DFT results

C6Br2N4S2 [P21/c], at 6 GPa | HSE06+D3 | calculated lowest direct bandgap 1.642 eV